ZnAl2GeN4 (I-42m), (111) surface; r2SCAN meta-GGA (remark: may be polar); surface formation energy: 2.69 J/m^2
rhombohedral Pd<sub>4</sub>Ag<sub>3</sub> (R-3m), (10-17)-oriented surface; r2SCAN meta-GGA; surface formation energy: 1.26 J/m^2
monoclinic Zn<sub>16</sub>Si<sub>7</sub>CO<sub>40</sub> (Cm), (22-1)-oriented surface; r2SCAN meta-GGA; surface formation energy: 0.71 J/m^2
orthorhombic MgTi<sub>4</sub>N<sub>5</sub> (Immm), (105)-oriented surface; r2SCAN meta-GGA; surface formation energy: 1.40 J/m^2
Ta4BeB3 (Pmm2), (112) surface; r2SCAN meta-GGA; surface formation energy: 3.63 J/m^2
tetragonal YZrMn<sub>4</sub>Ge<sub>4</sub> (P4/mmm), (103)-oriented surface; r2SCAN meta-GGA; surface formation energy: 0.97 J/m^2
Rb2InGe4As7 (Cm), (001) surface; r2SCAN meta-GGA (remark: perhaps lowered by a distortion); surface formation energy: 0.23 J/m^2
monoclinic YIn<sub>7</sub>Se<sub>20</sub> (Cm), (20-1)-oriented surface; r²SCAN+rVV10; surface formation energy: 0.18 J/m^2
A15 Nb3Si (Pm-3n), (111) surface; DFT (PBEsol); surface formation energy: 2.33 J/m^2
Ti3AlN (Cmcm), (023) surface; r2SCAN meta-GGA; surface formation energy: 2.25 J/m^2
tetragonal ZnIn<sub>2</sub>GeN<sub>4</sub> (I-42m), (001)-oriented surface; r2SCAN meta-GGA (remark: may be polar); surface formation energy: 2.24 J/m^2
monoclinic CaMgF<sub>4</sub> (P2<sub>1</sub>/c), (100)-oriented surface; r2SCAN meta-GGA; surface formation energy: 0.59 J/m^2
orthorhombic NiZrTe<sub>2</sub> (Cmce), (010)-oriented surface, without spin polarization; r²SCAN+rVV10; surface formation energy: 0.18 J/m^2
BaGe7N10 (Pc), (100) surface; r2SCAN meta-GGA (remark: may be polar); surface formation energy: 1.75 J/m^2
tetragonal MnCo<sub>2</sub>Ga<sub>4</sub> (P4/mmm), (112)-oriented surface; r2SCAN meta-GGA; surface formation energy: 1.43 J/m^2
cubic TiZn (Fd-3m), (331)-oriented surface; r2SCAN meta-GGA; surface formation energy: 1.78 J/m^2
HoMn6Ge6 (P6/mmm), (10-11) surface; r2SCAN meta-GGA; surface formation energy: 1.38 J/m^2
Sr3AgZr4(AsO4)8 (P1), (101) surface; r2SCAN meta-GGA; surface formation energy: 0.55 J/m^2
inverse spinel Mg<sub>2</sub>SnO<sub>4</sub> (Imma), (001)-oriented surface; r2SCAN meta-GGA; surface formation energy: 1.40 J/m^2
triclinic Co<sub>2</sub>Ni<sub>13</sub> (P-1), (03-1)-oriented surface; r2SCAN meta-GGA; surface formation energy: 2.17 J/m^2
orthorhombic Ni<sub>3</sub>In<sub>6</sub>Pb (Pmmn), (011)-oriented surface, without spin polarization; r2SCAN meta-GGA; surface formation energy: 0.67 J/m^2
orthorhombic Ba<sub>2</sub>SmInSe<sub>5</sub> (Cmc2<sub>1</sub>), (113)-oriented surface; r²SCAN+rVV10 (remark: may be polar); surface formation energy: 0.66 J/m^2
ScZr3N4 (Pm-3m), (100) surface; r²SCAN+rVV10; surface formation energy: 1.82 J/m^2
cubic La<sub>3</sub>GaO (Pm-3m), (310)-oriented surface; r²SCAN+rVV10; surface formation energy: 1.13 J/m^2
triclinic Sr<sub>2</sub>FeIrO<sub>6</sub> (P-1), (011)-oriented surface; r2SCAN meta-GGA; surface formation energy: 1.31 J/m^2
cubic Ti<sub>6</sub>IrZn (Pm-3), (321)-oriented surface; r2SCAN meta-GGA; surface formation energy: 2.11 J/m^2
Zr2Zn2Al (Cmmm), (041) surface; r2SCAN meta-GGA; surface formation energy: 1.64 J/m^2
hexagonal SrAuP (P6<sub>3</sub>/mmc), (10-12)-oriented surface; r2SCAN meta-GGA; surface formation energy: 0.72 J/m^2
cubic Pb<sub>2</sub>La<sub>2</sub>O<sub>7</sub> (Fd-3m), (331)-oriented surface; r2SCAN meta-GGA (remark: may be polar); surface formation energy: 1.16 J/m^2
triclinic KAg<sub>23</sub>S<sub>8</sub>F<sub>8</sub> (P1), (001)-oriented surface; r2SCAN meta-GGA; surface formation energy: 0.28 J/m^2
rhombohedral LuSF (R-3m), (0001)-oriented surface; r2SCAN meta-GGA; surface formation energy: 0.81 J/m^2
cubic HoTl (Pm-3m), (111)-oriented surface; r2SCAN meta-GGA; surface formation energy: 0.94 J/m^2